copper [Fm$\bar{3}$m], atomic Cl adsorbate on the (111)-oriented surface, unreconstructed, with the A step (close-packed, with a square microfacet), on the vicinal (557) surface with terraces 12.4 Å wide, one Cl per 7.6 Å of step, with Cl in the terrace's middle, in an fcc hollow, bonded to 3 Cu of the terrace
functional: PBEsol
remark: converged only to about 0.04 eV
change in the work function from the clean surface's: 0.06 eV

ruthenium [P6$_{3}$/mmc], foreign In atom on the (0001) crystal face, unreconstructed, with the A step (close-packed, with a square microfacet), on the vicinal (01-19) surface with terraces 10.5 Å wide on average, between A and B steps in turn, one In per 8.1 Å of step, with In in place of a top-layer Ru atom at the step's foot
functional: PBEsol
remark: converged only to about 0.04 eV
change in the work function from the clean surface's: -0.06 eV